First-principles data

HSE06@PBE predicts that SrCdF$_4$ (space group P4/mmm, No. 123) has a theoretical smallest direct gap of 6.122 eV.